Calculations on Cu5Al in Amm2 with r2SCAN yield a mean Bader atomic volume of copper of 12.7 Å3 and a mean Bader atomic volume of aluminum of 7.7 Å3. Calculations on calcium copper silicide (CaCuSi) in I4_1md with r2SCAN yield a mean Bader atomic volume of calcium of 13.8 Å3, a mean Bader atomic volume of copper of 20.2 Å3 and a mean Bader atomic volume of silicon of 25.3 Å3. Calculations on silver palladium platinum sulfide (Ag2PdPt3S8) in P2/m with r2SCAN yield a mean Bader atomic volume of silver of 20.4 Å3, a mean Bader atomic volume of palladium of 14.3 Å3, a mean Bader atomic volume of platinum of 17.3 Å3 and a mean Bader atomic volume of sulfur of 20.6 Å3. With r2SCAN, we obtain for intermetallic La6RhAl2 in P-62m a mean Bader atomic volume of lanthanum of 28.7 Å3, a mean Bader atomic volume of rhodium of 28.8 Å3 and a mean Bader atomic volume of aluminum of 35.0 Å3. With r²SCAN+rVV10, we obtain for GdYO2Br2 in P4mm a mean Bader atomic volume of gadolinium of 15.5 Å3, a mean Bader atomic volume of yttrium of 13.7 Å3, a mean Bader atomic volume of oxygen of 12.2 Å3 and a mean Bader atomic volume of bromine of 34.0 Å3. With r2SCAN, we obtain for calcium lanthanum boride (CaLaB12) in P4/mmm a mean Bader atomic volume of calcium of 13.2 Å3, a mean Bader atomic volume of lanthanum of 19.7 Å3 and a mean Bader atomic volume of boron of 9.1 Å3. With r2SCAN, we obtain for zinc manganese selenide (ZnMn4Se8) in F-43m a mean Bader atomic volume of zinc of 14.9 Å3, a mean Bader atomic volume of manganese of 10.7 Å3 and a mean Bader atomic volume of selenium of 28.3 Å3. Calculations on intermetallic LaMg4Ir2 in P4_2/mnm with r2SCAN yield a mean Bader atomic volume of lanthanum of 22.3 Å3, a mean Bader atomic volume of magnesium of 7.4 Å3 and a mean Bader atomic volume of iridium of 45.2 Å3. With r2SCAN, we obtain for calcium tin oxide (CaSn2O5) in Cmcm a mean Bader atomic volume of calcium of 11.9 Å3, a mean Bader atomic volume of tin of 10.9 Å3 and a mean Bader atomic volume of oxygen of 15.9 Å3. Calculations on barium holmium telluride (BaHo2Te4) in Pnma with r²SCAN+rVV10 yield a mean Bader atomic volume of barium of 28.4 Å3, a mean Bader atomic volume of holmium of 17.4 Å3 and a mean Bader atomic volume of tellurium of 45.1 Å3. With r2SCAN, we obtain for HfTiNi2Ge4 in P4mm a mean Bader atomic volume of hafnium of 13.8 Å3, a mean Bader atomic volume of titanium of 10.4 Å3, a mean Bader atomic volume of nickel of 12.3 Å3 and a mean Bader atomic volume of germanium of 18.1 Å3. Calculations on Pr6Ti2O6S7 in P2_1/m with r2SCAN yield a mean Bader atomic volume of praseodymium of 18.1 Å3, a mean Bader atomic volume of titanium of 7.8 Å3, a mean Bader atomic volume of oxygen of 13.6 Å3 and a mean Bader atomic volume of sulfur of 26.6 Å3. Calculations on Zr2Be17 in R-3m with r2SCAN yield a mean Bader atomic volume of zirconium of 14.1 Å3 and a mean Bader atomic volume of beryllium of 5.1 Å3. Calculations on intermetallic W3Mo4Cr in P4/mmm with r2SCAN yield a mean Bader atomic volume of tungsten of 16.4 Å3, a mean Bader atomic volume of molybdenum of 15.3 Å3 and a mean Bader atomic volume of chromium of 11.9 Å3. With r2SCAN, we obtain for intermetallic V2Mn in I4/mmm a mean Bader atomic volume of vanadium of 11.4 Å3 and a mean Bader atomic volume of manganese of 14.2 Å3. Calculations on intermetallic Hf3Ga5 in Cmcm with r2SCAN yield a mean Bader atomic volume of hafnium of 15.3 Å3 and a mean Bader atomic volume of gallium of 18.3 Å3.